DFT results

monoclinic C12H20CoN2O12 in C2/m; r2SCAN+SOC; net moment: 0.06 μB/atom
monoclinic MgPb2Se4Zn in Pm, on the lattice of Pb2CdZnSe4; DFT-r2SCAN; mean electron mass: 0.57 m_e
SrBi2HfO6 in R3; v2-sregTM; onset of strong absorption (10 per μm): 3.390 eV; reflectance at 589 nm: 17.95 %; refractive index at 589 nm: 2.470; extinction coefficient at 589 nm: 0.000; refractive index at 193 nm: 1.923; extinction coefficient at 193 nm: 1.524
tetragonal CaK2O7Ta2 in I4/mmm; DFT (LDA); volume: 13.6 Å³/atom
Ba2Zn2GeSn in P-6m2; SevenNet-l3i5 (machine-learned potential); elastic constant C44: 14.96 GPa; Poisson's ratio (Hill average): 0.305; longitudinal speed of sound in a polycrystal: 3.251 km/s; transverse speed of sound in a polycrystal: 1.723 km/s; elastic Debye temperature: 183.4 K
HfZrAl in P63/mmc; DFT-HSE06; calculated band gap: 0.00 eV
tetragonal Cl6Na2ScTl in P4/mmm; PET-OMAD-S (machine-learned potential); lowest optical phonon at the zone centre (negative if imaginary): -149.8 cm⁻¹
TiPt2S2Se4 in P3m1; HSE06+D3(BJ); energy of formation: -0.77 eV/atom